Computed values

Formula  Symmetry  Method  Remark  net magnetization [Bohr magnetons per atom]
ScGa₂CrSe₆  #11  r2SCAN+rVV10  the magnetic order is undecided  0.3